PBEsol gives PtGa₂ (Fm-3m, #225) (lattice fixed to that of PtSn₂) a C44 of 14.77 GPa.